First-principles data

We ran PET-OMAD-S (machine-learned potential) on InBPSb [Pmmm] and found that its lowest optical phonon frequency at Γ (imaginary shown as negative) is -137.8 cm⁻¹. When C$_{3}$H$_{9}$ClGe [P2$_{1}$/m] (with the lattice vectors of C$_{3}$H$_{9}$ClSi) is calculated with CAM-B3LYP, the calculated direct gap E$_{g}$,dir is 9.795 eV. When Hf$_{2}$Zr$_{2}$S$_{5}$Se$_{3}$ [Pm] (sheared by +3% between the [100] and [010] axes) is calculated with HSE06+D3(BJ), the calculated direct gap E$_{g}$,dir is 1.279 eV. We ran PBEsol on Fe$_{2}$PtPd [Pmmm] (remark: without LO-TO splitting) and found that its top zone-centre optical mode is 244 cm⁻¹. We ran PBEsol on MnNbZn$_{6}$ [P4/mmm] and found that its elastic constant C$_{13}$ is 99.62 GPa, its elastic constant C$_{33}$ is 190.9 GPa, its elastic constant C$_{44}$ is 95.17 GPa, its maximum spin magnetic moment on a single atom is 2.532 Bohr magnetons, its Poisson's ratio (Voigt–Reuss–Hill average) is 0.259 and its longitudinal wave velocity of the polycrystalline aggregate is 5.237 km s⁻¹. When CoAgCu$_{6}$ [P2/m] is calculated with r2SCAN, the atomic volume is 12.3 Å³/atom. We ran PBEsol on V2Nb2C3 [C2/m] and found that its DOS within ~0.2 eV of E$_{F}$ is 0.461 states/eV per atom. We ran PBEsol on Heusler NbCo$_{2}$Al and found that its atomic volume is 12.8 Å³/atom. We ran MACE-MPA-0 (machine-learned potential) on Mn$_{2}$PtNi$_{9}$ [P4/mmm] and found that its enthalpy of formation is -0.10 eV atom⁻¹. We ran HSE06+BSE on cubic perovskite KMnCl$_{3}$ (under an applied pressure of 4 GPa) and found that its ground-state direct-exciton binding energy is 1.084 eV, its excitation energy of the lowest-lying bright excitonic state is 4.569 eV and its refractive index at λ = 589 nm from the Bethe–Salpeter equation is 1.832. We ran HISS on LuAlC [Cmcm] and found that its DOS within ~0.2 eV of E$_{F}$ is 0.071 states/eV per atom. We ran vdW-DF-cx on Li$_{2}$Sn$_{3}$PbTe$_{6}$ [C2/m] and found that its calculated E$_{g}$ is 0.00 eV. We ran PBEsol on CdAl$_{2}$O$_{4}$ [Imma] (+4.5% biaxial strain parallel to (001), zero out-of-plane strain) and found that its m$_{h}$* (harmonic average over directions) is 1.135 m0, its elastic strain energy is 46.73 meV atom⁻¹ and its average of the two in-plane principal stresses (tension taken as positive) is 14.12 GPa. When Mo$_{5}$Ag$_{3}$ [C2/m] is calculated with PBEsol, the DOS within ~0.2 eV of E$_{F}$ is 0.838 states/eV per atom. When W$_{2}$MoNi [Fm$\bar{3}$m] is calculated with BEEF-vdW, the atomic volume is 14.9 Å³/atom. We ran HSE12s+SOC on PdTl$_{6}$ [P4/mmm] and found that its atomic volume is 27.5 Å³/atom.